DFT results

Calculations on tetragonal CeCoSb2 in P4/nmm with r²SCAN (remark: the magnetic order is undecided) yield a magnetic moment per atom of 0.10 μ_B/atom.
With HSE06 with spin-orbit coupling where it matters, at 300 K, we obtain for monoclinic Zn2Ge2AsP3 in C2 a density of states effective mass of holes calculated with the HSE06 hybrid functional of 0.41 m0.
Calculations on the (1 0 0) facet of half-Heusler HoAuPb (same orientation, cut at a different position) with r²SCAN yield a surface energy σ of 1.26 J/m2.
Calculations on rhombohedral Ti6Cr7 in R-3m with GGA-PBEsol yield a mean formation energy of a set of vacancies of 2.74 eV.
With r²SCAN, we obtain for trigonal La3Ga5SiO14 in P3 a volume per atom of 12.8 A^3/atom.
With r²SCAN, we obtain for monoclinic Li3LaPt2 in C2/m a D_calc of 8.28 g/cm3, a decomposition energy (negative if stable) of 16 meV per atom, a crystal binding energy relative to isolated atoms of 4.04 eV atom⁻¹ and a density of states at the Fermi energy of 0.39 per eV per atom.
Calculations on hexagonal Hf3Nb2Al3 in P6_3/mcm with GGA-PBEsol yield a formation energy from the elements of -0.33 eV atom⁻¹.
Calculations on rhombohedral CaMgS2 in R-3m with HSE yield a computed Eg^dir of 4.75 eV.